Simulation summary

GaIn3Mg12Zn2 (P-6, hexagonal), +2% biaxial strain in the (10-10) plane
functional: r²SCAN
unit-cell parameter c: 6.877 Å
calculated density: 3.599 g cm⁻³
average nearest-neighbor distance ⟨d_NN⟩: 2.872 Å
smallest first-neighbour distance of indium: 2.908 Å
distance from indium to the furthest atom in its first coordination sphere: 3.439 Å
strain along the (10-10) plane normal: -1.545 %

IMgS2Sb (C2/m, monoclinic)
functional: r2SCAN+D3(BJ)
remark: doubtful: it includes the strain energy of another functional's geometry
E_form: -0.99 eV/atom